Computed values

The etch step (*N)SiF3 + CF4(g) → *N(CF3) + SiF4(g) (CF4 breaking the last Si-N back bond; once the site has reacted with 2 HF; the site also has a dative bond) on β-Si3N4(0001) surface with 6.0 NH2 and 6.0 NH groups per nm² (1.50 nm² surface cell) was studied in r²SCAN+rVV10 (remark: the reference surface relaxed to a lower form), where its length of the new N-C bond in the product equals 1.38 Å.